With DFT-PBEsol, we obtain for KCdSbBr5Cl [P1] an E<sub>f</sub> of -1.1 eV atom⁻¹.

Calculations on Ge<sub>3</sub>MoSiW [Cm] with rev-vdW-DF2 (remark: doubtful: it includes the strain energy of another functional's geometry) yield an E<sub>f</sub> of -0.1 eV atom⁻¹.

With optB88-vdW, we obtain for the zirconium molybdenum carbide ZrMo<sub>2</sub>C [P6<sub>3</sub>/mmc] (remark: doubtful: it includes the strain energy of another functional's geometry) an E<sub>f</sub> of 0.0 eV atom⁻¹.

Calculations on the titanium vanadium aluminum nitride TiVAlN [P-6m2] with PET-MAD-S 1.6 (machine-learned potential) yield an E<sub>f</sub> of -1.1 eV atom⁻¹.

With DFT-HSE06, we obtain for SrCa2TeSe2 [Cm] an E<sub>f</sub> of -2.1 eV atom⁻¹.

With PET-OMat-S (machine-learned potential), we obtain for Pb<sub>8</sub>S<sub>3</sub>SeTe<sub>4</sub> [R-3m] an E<sub>f</sub> of -0.5 eV atom⁻¹.

Calculations on As<sub>3</sub>I<sub>4</sub>SbTe<sub>4</sub> [Cm] with rVV10 yield an E<sub>f</sub> of -0.3 eV atom⁻¹.

With MACE-MPA-0 (machine-learned potential), we obtain for KNO<sub>2</sub> [Cm] an E<sub>f</sub> of -1.1 eV atom⁻¹. Experimentally, KNO2 (Cm) has a formation enthalpy of -370.2 kJ/mol (monoclinic, 298 K).

Calculations on the Ru-Pt-Al compound Ru<sub>3</sub>PtAl<sub>4</sub> [Pmmm] with BLYP (remark: doubtful: it includes the strain energy of another functional's geometry) yield an E<sub>f</sub> of -0.8 eV atom⁻¹.

Calculations on the La-In-Ga-Al compound La<sub>2</sub>InGa<sub>3</sub>Al<sub>4</sub> [Amm2] with DFT (LDA) yield an E<sub>f</sub> of -0.5 eV atom⁻¹.

Calculations on HgZnSe2 [I-42d] with WC (remark: doubtful: it includes the strain energy of another functional's geometry) yield an E<sub>f</sub> of -0.4 eV atom⁻¹.

With DFT-r2SCAN, we obtain for the Ta-Mn-Rh compound TaMnRh<sub>2</sub> [P4/mmm] (remark: doubtful: it relaxed to a cell whose proportions differ from the given one's by over 8%) an E<sub>f</sub> of -0.5 eV atom⁻¹.